Calculated properties

Crystal & Symmetry & Case & Method & Density of states within about 0.4 eV of the Fermi energy [states/eV per atom] \\
\hline
Cr$_{2}$CN & P$\bar{6}$m2 & 1 + 1 superlattice & LAK & 0.507 \\
VPdPt$_{4}$ & C2/m & - & DFT (LDA) & 1.115 \\
HfTaTeSSe$_{2}$ & Pm & 2 + 2 superlattice & hybrid DFT (HSE06) & 0.361 \\
MoRuSi & Pnma & - & DFT (LDA) & 0.844 \\
Sb$_{3}$Te$_{2}$ & R$\bar{3}$m & - & SCAN & 0.503 \\
ZrHfCrSe & Amm2 & 1 + 1 superlattice & DFT-PBEsol & 0.751 \\
Y$_{6}$PdPtZn$_{4}$ & Pmmm & 1 + 1 superlattice & WC & 0.694 \\
MoAl$_{5}$ & P6$_{3}$22 & - & DFT-PBEsol & 0.200 \\
Hf$_{2}$TaWSi$_{2}$ & Pmn2$_{1}$ & 2 + 2 superlattice & AM05 & 0.267 \\
SrNiPtGe & P2/m & 1 + 1 superlattice & DFT-PBEsol & 0.514 \\
Cu$_{2}$AuGaSe$_{4}$ & I$\bar{4}$2m & - & hybrid DFT (HSE06) & 0.467 \\
AlGaB$_{2}$N$_{3}$Sb & R3m & 1 + 1 superlattice & GAM & 0.102 \\